Sr4FeSe5 (No. 129) | DFT (r2SCAN) | density: 4.49 g/cm³ | energy above competing phases: 61 meV/atom | cohesive energy: 4.37 eV/atom
CsMnFeTe3 (No. 25) | DFT (r2SCAN) | volume: 34.7 Å³ per atom
CsAu4Ge (No. 63), spin-paired calculation | DFT (r2SCAN) | density: 11.47 g/cm³ | cohesive energy: 3.15 eV/atom | states at Fermi level: 0.37 per eV per atom
Li5DyS4 (No. 166), compare: mixture | DFT-PBEsol (remark: 4f levels left out) | volume in PBEsol: 17.54 Å³ per atom | formation energy in PBEsol: -1.526 eV per atom
LaHBr2 (No. 194) | rev-vdW-DF2 | net moment: 0.00 μB per atom
CsIO4 (cesium metaperiodate) (No. 125) | DFT (r2SCAN) | net moment: 0.00 μB per atom
NiAs-type RhBi(10-10) slab | DFT (r2SCAN) | surface energy: 0.84 J/m²
CuV2O6 (copper(II) metavanadate) (No. 98) | DFT (r2SCAN) | volume: 33.3 Å³ per atom